Calculated properties

- B11 TiAu (P4/nmm), -1.5% biaxial strain parallel to (110): r²SCAN density of states N(E) averaged over approximately E<sub>F</sub> ± 0.2 eV 0.489 states/eV per atom, average electron speed at the Fermi level 4.236 10⁵ m/s, strain energy 8.359 meV atom⁻¹, average in-plane stress (σ<sub>xx</sub> + σ<sub>yy</sub>)/2 (tensile > 0) -5.211 GPa
- monoclinic Hf<sub>2</sub>NiSi<sub>2</sub> (C2/m), -1.2% biaxial strain parallel to (001): LDA density of states N(E) averaged over approximately E<sub>F</sub> ± 0.2 eV 0.533 states/eV per atom
- orthorhombic Pt<sub>5</sub>Zn<sub>3</sub> (Cmmm): vdW-DF2 density of states N(E) averaged over approximately E<sub>F</sub> ± 0.2 eV 0.593 states/eV per atom
- rhombohedral Pt<sub>2</sub>AgCu<sub>4</sub> (R3m): PBEsol density of states N(E) averaged over approximately E<sub>F</sub> ± 0.2 eV 0.339 states/eV per atom